Calculated properties

Formula	Case	Theory	Remark	Principal ⁵¹V hyperfine value (smallest in size) [MHz]	Principal ⁵¹V hyperfine value (middle in size) [MHz]	Principal ⁵¹V hyperfine value (largest in size) [MHz]	Core-polarization part of the isotropic ⁵¹V hyperfine coupling [MHz]
periclase (MgO)	vanadium on the magnesium site, charge 0, spin 3/2, about Oh symmetry, nucleus: V with 6 O at 2.14 Å, part of the defect and with the most spin	DFT-HSE06	transition-metal guests' couplings missed their lab check; the orbital term is left out, and may be large	-131	-131	-131	-225